First-principles data

PET-OMAD-S (machine-learned potential) run on B4HfZr (P6/mmm, no. 191) finished: minimum optical phonon frequency ω_min at the Γ point (imaginary modes negative) = 175.8 cm-1
LDA+U run on AgVO3 (Cm) finished: theoretical minimum vertical band gap = 2.280 eV
HSE06+D3(BJ) run on Br3ClSb4Se4 (Cm, no. 8) (remark: doubtful: it includes the strain energy of another functional's geometry) finished: mixing energy relative to SbSeCl and SbSeBr in the P63mc structure = 0.998 meV per atom
PET-OMat-S+D3(BJ) (machine-learned potential) run on Sn2SiS2Se4 (P3m1), at 2 GPa finished: minimum optical phonon frequency ω_min at the Γ point (imaginary modes negative) = 26.55 cm-1
TM run on AuHfZn2 (F-43m, no. 216) finished: heat of formation = -0.28 eV atom⁻¹
rSCAN run on MgPbSSe (I41md, no. 109), in the unit cell of MgCdSeS finished: theoretical minimum vertical band gap = 0.823 eV
r2SCAN run on anti-rutile dititanium nitride, under uniaxial strain of +1.5% in the [110] direction finished: minimum optical phonon frequency ω_min at the Γ point (imaginary modes negative) = 76.16 cm-1
r2SCAN run on Pb5Se6Sr (C2/m, no. 12) finished: electron band mass = 0.20 mₑ
vdW-DF-cx run on Cd2HgMg2SeTe4 (Cm, no. 8) finished: mixing energy relative to Cd4HgSeTe4 and Mg4HgSeTe4 in the Imm2 structure = 0.038 meV per atom
PBEsol run on C8Y (P6/mmm, no. 191) finished: heat of formation = -0.05 eV atom⁻¹
MACE-MPA-0 (machine-learned potential) run on Ni3PdSi2 (P4mm, no. 99) finished: heat of formation = -0.53 eV atom⁻¹
HSE06 run on F6NiSc (R-3, no. 148) finished: theoretical band gap = 3.50 eV